Simulation summary

## Tl2ThBr6 in P21/c
r²SCAN+rVV10 results
ΔEf: -1.5 eV atom⁻¹

## manganese iron cobalt silicide MnFe₄Co₆Si in C2/m, #12
DFT (r2SCAN) results
ΔEf: -0.3 eV atom⁻¹

## Ge₃Nb₈SiTe₁₆ in P1̄, #2
hybrid DFT (HSE06) results
computed energy band gap: 0.2 eV

## Ti₃Si₄Se in I4̄m2, #119
DFT (r2SCAN) results
magnetization M: 0.0 μ_B/atom